DFT results

PBEsol run on AuCu3-type In3Y (Pm-3m) (remark: without LO-TO splitting) finished: ω_max(Γ) = 166 cm-1
GFN1-xTB (tight binding) run on CaF2-type CoSi2, (001) biaxial strain, ε∥ = +1.6%, ε⊥ = 0 (remark: without LO-TO splitting) finished: ω_max(Γ) = 310 cm-1
GFN1-xTB (tight binding) run on ordered InP0.25As0.5Sb0.25 (P3m1) (remark: without LO-TO splitting) finished: ω_max(Γ) = 327 cm-1
MACE-MPA-0 (machine-learned potential) run on BaCa2OPb (P4/mmm) (remark: without LO-TO splitting) finished: ω_max(Γ) = 230 cm-1
r²SCAN run on YAu2Tl (Fm-3m) (remark: without LO-TO splitting) finished: ω_max(Γ) = 123 cm-1
PBE run on CoFe (P-6m2), -1% biaxial strain in the (0001) plane (remark: without LO-TO splitting) finished: ω_max(Γ) = 303 cm-1
SevenNet-0 (machine-learned potential) run on ordered Zr0.75Hf0.25O2 (R-3m) (remark: without LO-TO splitting) finished: ω_max(Γ) = 600 cm-1
PBEsol run on MoNbW2 (P4mm) (remark: without LO-TO splitting) finished: ω_max(Γ) = 262 cm-1